r²SCAN+rVV10 with HSE06 band edges gives the point defect Gd_Mo in 2H-molybdenum disulfide (P6₃/mmc) (using elemental reference phases for the atomic chemical potentials) (remark: not converged with the cell's size; the guest's 4f shell is frozen; not checked against measurements) a defect formation energy at mid-gap of 0.54 eV and a defect charge state q (E_F at midgap) of -1 e.